{"formula": "AlGa4P2As3", "sg": "Cm", "xc": "r2SCAN+D3(BJ)", "remark": "doubtful: it includes the strain energy of another functional's geometry", "ΔEf [eV atom⁻¹]": -0.50}
{"formula": "chrome carbide", "sg": "R-3c", "experiment": "Cr3C2 (Pnma): formation enthalpy -85.35 kJ/mol, or -0.1769 eV/atom", "xc": "HSE06", "remark": "doubtful: it includes the strain energy of another functional's geometry", "ΔEf [eV atom⁻¹]": 0.64}
{"formula": "MgLa2SiO6", "sg": "I4/m", "xc": "MACE-MPA-0 (machine-learned potential)", "ΔEf [eV atom⁻¹]": -3.30}
{"formula": "alpha-thorium tetrachloride", "experiment": "formation enthalpy -1186.8 kJ/mol, or -2.4601 eV/atom (tetragonal, 298 K)", "xc": "r2SCAN", "ΔEf [eV atom⁻¹]": -2.53}